Computed values

With r²SCAN, we obtain for beta-Ga2Se3 (Cc) (remark: signs depend on the cell's orientation) an electro-optical coefficient r13 of 2.20 pm/V, an electro-optical coefficient r51 of 1.99 pm/V, an electro-optical coefficient r31 of 0.32 pm/V and an electro-optical coefficient r53 of -0.20 pm/V.